{"compound": "GeO4Sn", "space_group": "#109", "system": "biaxial ε∥ = -1.5%, (001) plane", "method": "DFT-r2SCAN", "hole effective mass (harmonic mean over directions) [m_e]": 1.372}
{"compound": "Na2SO4", "space_group": "Cmcm", "method": "optB88-vdW", "hole effective mass (harmonic mean over directions) [m_e]": 3.611}
{"compound": "Li2NbO6Sb", "space_group": "#146", "method": "DFT-PBEsol", "remark": "doubtful", "hole effective mass (harmonic mean over directions) [m_e]": 2.071}
{"compound": "CuInP2Se6 (CIPSe)", "system": "isolated sheet, uniaxial Δa/a0 = +2%, with a the shortest lattice vector", "method": "DFT-PBEsol", "remark": "doubtful", "hole effective mass (harmonic mean over directions) [m_e]": 0.522}
{"compound": "YScIn2N4", "space_group": "Cm", "method": "DFT-PBEsol", "hole effective mass (harmonic mean over directions) [m_e]": 0.559}
{"compound": "AlIn2O6Sc", "space_group": "#146", "system": "biaxial ε∥ = +1.2%, (10-10) plane", "method": "DFT-r2SCAN", "remark": "doubtful", "hole effective mass (harmonic mean over directions) [m_e]": 2.796}
{"compound": "GeMg2O6Sn", "space_group": "#146", "method": "DFT-PBE", "remark": "doubtful", "hole effective mass (harmonic mean over directions) [m_e]": 2.266}
{"compound": "Mo4S3Se5", "space_group": "#6", "system": "+0.5% uniaxial strain parallel to [100]", "method": "PBE+D3(BJ)", "hole effective mass (harmonic mean over directions) [m_e]": 0.857, "E_strained − E_unstrained [meV atom⁻¹]": 0.239, "uniaxial stress (tension positive) [GPa]": 0.927}
{"compound": "wurtzite GaAs", "space_group": "P63mc", "system": "at 2 GPa", "expt.": "GaAs (phase not stated) at ambient pressure: hole mass 0.082 m_e (4 K)", "method": "DFT-r2SCAN", "hole effective mass (harmonic mean over directions) [m_e]": 0.159}
{"compound": "Sr2HfPbO6", "space_group": "P4/mmm", "method": "DFT-r2SCAN", "remark": "doubtful", "hole effective mass (harmonic mean over directions) [m_e]": 0.568}
{"compound": "O8ScTa2Y", "space_group": "#3", "system": "uniaxial [100] strain of +1.5%, laterally clamped", "method": "DFT (LDA)", "remark": "doubtful", "hole effective mass (harmonic mean over directions) [m_e]": 1.944, "E_strained − E_unstrained [meV atom⁻¹]": 2.126}
{"compound": "AlGaN5Sc3", "space_group": "#107", "method": "DFT-PBEsol", "remark": "doubtful: the gap is so narrow that the bands may be inverted", "hole effective mass (harmonic mean over directions) [m_e]": 0.304}